First-principles data

compound  symmetry  system  functional  remark  γ_surf [J m⁻²]
TlDy₁₅O₂₃(O₂)  #1  (113) slab  r2SCAN meta-GGA  -  1.1
Zr₁₆Cd₅Ga₅N₈  #187  (0001) slab  r2SCAN meta-GGA  -  0.9
Bi2SiO5  Cmc21  (310) surface  r2SCAN meta-GGA  -  0.7
BiCuS2  Pnma  (001) surface  r²SCAN+rVV10  -  0.4
Cu6Au3Ge  P21/m  (100) surface  r2SCAN meta-GGA  -  1.1
Mg3HgSe4  I-42m  (102) surface  r²SCAN+rVV10  -  0.6
Li₂VO₃(OH)  #4  (001) slab  r²SCAN+rVV10  -  0.3
Ag₂CuPSe₄  #82  (101) slab  r²SCAN+rVV10  may be polar  0.5
LiNi₂Sn₂  #164  (10-10) slab, spin-restricted  r2SCAN meta-GGA  -  0.9
Ta₄Ni₃Os₃Rh₂  #6  (001) slab, spin-restricted  r2SCAN meta-GGA  -  2.7
TaGe2  P6222  (11-20) surface  r2SCAN meta-GGA  -  1.5
Ga₂AlP₃  #36  (010) slab  r2SCAN meta-GGA  -  0.8
Mn2Ni3Ga  P63/mmc  (0001) surface  r2SCAN meta-GGA  -  1.9
Heusler Co₂FeGe  -  (110) slab  r2SCAN meta-GGA  -  2.0
ScCu₂₄Al₇  #221  (110) slab  r2SCAN meta-GGA  -  1.8
Ti₂Co₃Si  #194  (0001) slab  r2SCAN meta-GGA  -  2.4
AgBi2CuCl8  P2/c  (021) surface  r2SCAN meta-GGA  -  0.1
Ta36SnSi17C18  P-6m2  (10-10) surface  DFT (PBEsol)  -  2.2
Cs5Ge3  C2  (101) surface  r2SCAN meta-GGA  perhaps lowered by a distortion  0.1
TiW₃  #71  (112) slab  r2SCAN meta-GGA  -  3.1
Tl₄Cu₅Sc₉S₁₈  #157  (10-10) slab  r²SCAN+rVV10  -  0.8
Ta5CN4  Amm2  (001) surface  r2SCAN meta-GGA  -  3.1
MgTi₄N₅  #71  (105) slab  r2SCAN meta-GGA  -  1.4
BiMg₂VO₆  #63  (201) slab  r2SCAN meta-GGA  -  0.9
Ca4NiAu7  P1  (100) surface, no spin  r2SCAN meta-GGA  -  0.8
Rb5Sc4O8  Cmmm  (010) surface  r²SCAN+rVV10  -  0.1
Sb₂SeBr₄  #1  (001) slab  r²SCAN+rVV10  -  0.2
Hf₄GaPb₂N₂  #187  (0001) slab  r2SCAN meta-GGA  -  0.1
Re₇MnB₁₆  #187  (20-21) slab, spin-restricted  r2SCAN meta-GGA  -  3.9
MgBAsO₅  #14  (001) slab  r2SCAN meta-GGA  -  0.9
FeAs2  Pnnm  (001) surface, no spin  r2SCAN meta-GGA  -  1.6
ThAuH  #63  (021) slab  r2SCAN meta-GGA  -  1.1